BaVO3 (barium vanadium oxide) (space group P1)
functional: r2SCAN+U
elastic shear modulus: 70.8 GPa
elastic modulus: 178 GPa
negative ratio of transverse to axial strain: 0.25
crystal density: 6.02 g cm⁻³
B: 121 GPa
AU: 0.30

Ca2MnO3 (space group Immm)
functional: r2SCAN+U
elastic shear modulus: 74.2 GPa
elastic modulus: 187 GPa
negative ratio of transverse to axial strain: 0.26
crystal density: 3.96 g cm⁻³
B: 128 GPa
AU: 0.09

filled skutterudite SrOs4Sb12
functional: r2SCAN
elastic shear modulus: 52.3 GPa
elastic modulus: 135 GPa
negative ratio of transverse to axial strain: 0.29
crystal density: 9.28 g cm⁻³
B: 107 GPa
AU: 0.40

Hf-In compound Hf2In5 (space group P4/mbm)
functional: r2SCAN
elastic shear modulus: 51.0 GPa
elastic modulus: 127 GPa
negative ratio of transverse to axial strain: 0.24
crystal density: 9.50 g cm⁻³
B: 81.2 GPa
AU: 0.14

Ge2WF8 (space group P-1)
functional: r2SCAN+U+rVV10
elastic shear modulus: 12.9 GPa
elastic modulus: 32.2 GPa
negative ratio of transverse to axial strain: 0.25
crystal density: 4.90 g cm⁻³
B: 16.8 GPa
AU: 2.9

Sr-Pd-Cd compound SrPdCd2 (space group Cmcm)
functional: r2SCAN
elastic shear modulus: 19.9 GPa
elastic modulus: 52.6 GPa
negative ratio of transverse to axial strain: 0.32
crystal density: 7.23 g cm⁻³
B: 48.3 GPa
AU: 0.52

La6AsO12 (space group R-3)
functional: r2SCAN
elastic shear modulus: 45.8 GPa
elastic modulus: 122 GPa
negative ratio of transverse to axial strain: 0.33
crystal density: 6.09 g cm⁻³
B: 122 GPa
AU: 0.21

V-Rh-Ga compound VRh3Ga2 (space group P4/mmm)
functional: r2SCAN
elastic shear modulus: 96.9 GPa
elastic modulus: 253 GPa
negative ratio of transverse to axial strain: 0.31
crystal density: 10.2 g cm⁻³
B: 216 GPa
AU: 0.51

La4AuTe2Se (space group P2/m)
functional: r2SCAN+rVV10
elastic shear modulus: 26.8 GPa
elastic modulus: 70.2 GPa
negative ratio of transverse to axial strain: 0.31
crystal density: 7.16 g cm⁻³
B: 61.9 GPa
AU: 1.6

V-Ga-Al compound VGaAl2 (space group I-4m2)
functional: r2SCAN
elastic shear modulus: 107 GPa
elastic modulus: 253 GPa
negative ratio of transverse to axial strain: 0.18
crystal density: 5.08 g cm⁻³
B: 133 GPa
AU: 0.17

BaWO4 (barium tungstate) (space group I41/amd)
functional: r2SCAN
elastic shear modulus: 13.7 GPa
elastic modulus: 38.1 GPa
negative ratio of transverse to axial strain: 0.39
crystal density: 5.53 g cm⁻³
B: 56.2 GPa
AU: 21
experiment: BaWO4 (I41/a): bulk modulus 57 GPa; BaWO4 (tetragonal, I41/a): density 6.4 g/cm³

cubic Laves phase HfMo2
functional: r2SCAN
elastic shear modulus: 71.1 GPa
elastic modulus: 191 GPa
negative ratio of transverse to axial strain: 0.34
crystal density: 11.4 g cm⁻³
B: 205 GPa
AU: 0.06
experiment: HfMo2 (phase not stated): density 11.5 g/cm³ (approximate)

Gd-Cu compound GdCu2 (space group Imma)
functional: r2SCAN
elastic shear modulus: 20.6 GPa
elastic modulus: 57.2 GPa
negative ratio of transverse to axial strain: 0.39
crystal density: 8.78 g cm⁻³
B: 81.9 GPa
AU: 0.53

Mg-Zr-Rh compound MgZr2Rh3 (space group Cmmm)
functional: r2SCAN
elastic shear modulus: 47.2 GPa
elastic modulus: 129 GPa
negative ratio of transverse to axial strain: 0.37
crystal density: 8.49 g cm⁻³
B: 160 GPa
AU: 0.89

Ca2Ir4AlSi3 (calcium iridium aluminum silicide) (space group P-4m2)
functional: r2SCAN
elastic shear modulus: 61.0 GPa
elastic modulus: 163 GPa
negative ratio of transverse to axial strain: 0.33
crystal density: 9.42 g cm⁻³
B: 161 GPa
AU: 0.18

weberite-type Dy3TaO7 (space group C2221)
functional: r2SCAN
elastic shear modulus: 89.7 GPa
elastic modulus: 225 GPa
negative ratio of transverse to axial strain: 0.26
crystal density: 8.89 g cm⁻³
B: 149 GPa
AU: 0.33

AlVMoO7 (aluminum vanadium molybdenum oxide) (space group Pnma)
functional: r2SCAN
elastic shear modulus: 40.7 GPa
elastic modulus: 106 GPa
negative ratio of transverse to axial strain: 0.30
crystal density: 3.38 g cm⁻³
B: 84.4 GPa
AU: 0.93

AgCuHgSnSe4 (space group I-4)
functional: r2SCAN+rVV10
elastic shear modulus: 15.3 GPa
elastic modulus: 42.1 GPa
negative ratio of transverse to axial strain: 0.38
crystal density: 6.46 g cm⁻³
B: 57.5 GPa
AU: 0.96

Ag-Zn-Al compound Ag4ZnAl7 (space group P-3m1)
functional: r2SCAN
elastic shear modulus: 38.0 GPa
elastic modulus: 101 GPa
negative ratio of transverse to axial strain: 0.33
crystal density: 5.84 g cm⁻³
B: 96.3 GPa
AU: 0.53

Zn7Mo6O24 (zinc molybdenum oxide) (space group P-1)
functional: r2SCAN+U
elastic shear modulus: 21.9 GPa
elastic modulus: 57.2 GPa
negative ratio of transverse to axial strain: 0.30
crystal density: 4.61 g cm⁻³
B: 39.0 GPa
AU: 1.9

KEuPSe4 (space group P21/m)
functional: r2SCAN+rVV10
elastic shear modulus: 9.3 GPa
elastic modulus: 24.3 GPa
negative ratio of transverse to axial strain: 0.31
crystal density: 4.49 g cm⁻³
B: 20.8 GPa
AU: 3.6

V-Cr-Co-Ga compound V2CrCo3Ga2 (space group Pn-3m)
functional: r2SCAN
elastic shear modulus: 109 GPa
elastic modulus: 275 GPa
negative ratio of transverse to axial strain: 0.26
crystal density: 8.19 g cm⁻³
B: 193 GPa
AU: 0.68

Mo4ZnAlC2 (molybdenum zinc aluminum carbide) (space group P-6m2)
functional: r2SCAN
elastic shear modulus: 119 GPa
elastic modulus: 299 GPa
negative ratio of transverse to axial strain: 0.25
crystal density: 7.86 g cm⁻³
B: 201 GPa
AU: 0.26

Hf-Zr-Ni-Rh compound HfZrNiRh (space group F-43m)
functional: r2SCAN
elastic shear modulus: 36.9 GPa
elastic modulus: 103 GPa
negative ratio of transverse to axial strain: 0.40
crystal density: 10.6 g cm⁻³
B: 165 GPa
AU: 0.17